Calculated properties

Dy1 In1 Pt1 (P$\bar{6}$2m), (11$\bar{2}$1) face | DFT (r2SCAN) | r²SCAN adsorption energy of H: -0.576 eV | ΔE$_{ads}$(CO) at the r²SCAN level: -1.32 eV | r2SCAN adsorption energy of H relative to that of CO: 0.74 eV
Na2CuF4 (P21/c), (11-1) surface | DFT (r2SCAN) | E$_{surf}$: 0.4 J/m²
Br2 Cl4 K2 Te1 (P2$_{1}$/c) | r2SCAN+rVV10 | static permittivity ε$_{s}$ in the screened Coulomb potential of a point charge: 7.1
Mg3 Rh1 Sn1 (Cmcm), (100) face | DFT (r2SCAN) | E$_{surf}$: 1.0 J/m²